First-principles data

Q: What does r2SCAN give for Zr9TiIn2 [P4/mmm]?
A: The ε_1 at 633 nm is -5.7 and the ε″(633 nm) is 22.

Task: estimate the r2SCAN result for FeNi₃ [Imm2, no. 44].
Answer: ε_1 at 633 nm -9.4 and ε″(633 nm) 26

Q: What does r2SCAN give for Ca₄Ni₃(CN)₂C [C2/m, no. 12]?
A: The ε_1 at 633 nm is 0.25 and the ε″(633 nm) is 7.1.

Q: What does r2SCAN give for La2AgIn7 [P4mm]?
A: The ε_1 at 633 nm is -5.0 and the ε″(633 nm) is 28.

Q: What does r2SCAN give for VMoGaC [P-6m2]?
A: The ε_1 at 633 nm is 11 and the ε″(633 nm) is 15.

Q: What does r2SCAN give for SrPdCu [Imma, no. 74]?
A: The ε_1 at 633 nm is -3.0 and the ε″(633 nm) is 16.

Q: What does r2SCAN+rVV10 give for Y₈AsP₃Te₃ [R3̄m, no. 166]?
A: The ε_1 at 633 nm is 4.4 and the ε″(633 nm) is 5.5.

Task: estimate the r2SCAN result for YNiIr2B [P4/mmm].
Answer: ε_1 at 633 nm 6.9 and ε″(633 nm) 25

Task: estimate the r2SCAN result for Pd₅Sb [C2/m, no. 12].
Answer: ε_1 at 633 nm -9.8 and ε″(633 nm) 20

Task: estimate the r2SCAN result for Ba₂Au₄Zn₃Sn [P4̄m2, no. 115].
Answer: ε_1 at 633 nm -13 and ε″(633 nm) 22

Q: What does r2SCAN give for Hf₆NiRh₅ [Immm, no. 71]?
A: The ε_1 at 633 nm is -4.3 and the ε″(633 nm) is 9.4.

Task: estimate the r2SCAN result for CaPd₂GaGe [P4/nmm, no. 129].
Answer: ε_1 at 633 nm -11 and ε″(633 nm) 9.2

Task: estimate the r2SCAN result for RhIr₅ [P4/mmm, no. 123].
Answer: ε_1 at 633 nm -24 and ε″(633 nm) 38

Task: estimate the r2SCAN result for Ba₃Pt₇Au₂ [R3̄m, no. 166].
Answer: ε_1 at 633 nm -2.1 and ε″(633 nm) 25

Task: estimate the r2SCAN result for Mg₃ZrPd₄ [P4/mmm, no. 123].
Answer: ε_1 at 633 nm -8.2 and ε″(633 nm) 10

Q: What does r2SCAN give for BaZnIn₃ [I4mm, no. 107]?
A: The ε_1 at 633 nm is -2.1 and the ε″(633 nm) is 22.

Task: estimate the r2SCAN result for Ce₆Mg₂₃Sb [Fm3̄m, no. 225].
Answer: ε_1 at 633 nm -6.0 and ε″(633 nm) 18

Task: estimate the r2SCAN result for Sc2ZrTiN4 [P2/m].
Answer: ε_1 at 633 nm -2.2 and ε″(633 nm) 2.3

Q: What does r2SCAN give for La₂Cu₃Si₃ [Amm2, no. 38]?
A: The ε_1 at 633 nm is 4.0 and the ε″(633 nm) is 16.

Task: estimate the r2SCAN+rVV10 result for C₂₆H₂₂N₆S₈ [P1̄, no. 2].
Answer: ε_1 at 633 nm 3.8 and ε″(633 nm) 2.6

Q: What does r2SCAN give for Sc4GePSe2 [P2/m]?
A: The ε_1 at 633 nm is 6.3 and the ε″(633 nm) is 12.

Q: What does r2SCAN give for ZrIn2Sb [P4mm]?
A: The ε_1 at 633 nm is -5.8 and the ε″(633 nm) is 29.

Task: estimate the r2SCAN result for Mg₃IrIn₃ [P6₃/mmc, no. 194].
Answer: ε_1 at 633 nm -10 and ε″(633 nm) 26

Q: What does r2SCAN give for Ca2MgSi2 [C2/m]?
A: The ε_1 at 633 nm is 12 and the ε″(633 nm) is 17.

Task: estimate the r2SCAN result for La₂IrPt₃Sb₄ [P4̄m2, no. 115].
Answer: ε_1 at 633 nm 1.2 and ε″(633 nm) 16

Q: What does r2SCAN give for YScAgAl [F4̄3m, no. 216]?
A: The ε_1 at 633 nm is -1.5 and the ε″(633 nm) is 15.

Task: estimate the r2SCAN result for Sc₂Ir₃Ge [R3̄m, no. 166].
Answer: ε_1 at 633 nm -2.4 and ε″(633 nm) 21

Task: estimate the r2SCAN result for ZrNbMo14 [Cmmm].
Answer: ε_1 at 633 nm -1.8 and ε″(633 nm) 30

Task: estimate the r2SCAN result for SrAg4Bi [F-43m].
Answer: ε_1 at 633 nm -4.5 and ε″(633 nm) 25

Task: estimate the r2SCAN+rVV10 result for Ba3Au2P4 [C2/m].
Answer: ε_1 at 633 nm 5.9 and ε″(633 nm) 10

Task: estimate the r2SCAN result for Zr₄NiPd [P4/mcc, no. 124].
Answer: ε_1 at 633 nm -9.0 and ε″(633 nm) 22

Q: What does r2SCAN+rVV10 give for LaY₄Te₅ [Immm, no. 71]?
A: The ε_1 at 633 nm is -1.8 and the ε″(633 nm) is 3.2.